Simulation summary

amorphous In-Zn oxide (In:Zn = 1:5), Zn atom (bonded to 4 O; 3.05 Å from the defect) at an O vacancy holding one H (charge -1; as H on metal; the missing O was bonded to 1 In and 3 Zn; nearest metals Zn at 1.8 Å, Zn at 2.0 Å, Zn at 2.2 Å, In at 2.7 Å and Zn at 3.0 Å) by DFT (r2SCAN) (remark: such values missed their lab check; a learned potential made the glass; it may ionize in a larger cell; metals trap two of the electrons, and in HSE06 such forms are almost never as stable as charge +1; includes a lasting rearrangement of the glass) → C_Q(⁶⁷Zn) 28.2 MHz, asymmetry η_Q of the quadrupole coupling tensor 0.79
hexagonal pentatitanium trisilicide [P6_3/mcm, No. 193], bound Cl–vacancy pair, with the vacancy on the Ti site,, energetically favoured Ti site, Cl bonded to 5 Ti, with vacancy creation, Cl2 gas as Cl source, pure Ti as reservoir for the removed atom by PBEsol on rescaled r²SCAN geometries (remark: not checked against measurements; a site further from the vacancy may bind it more) → solution energy without ZPE correction 1.04 eV, ZPE-corrected solution energy (ZPE from r2SCAN) 1.07 eV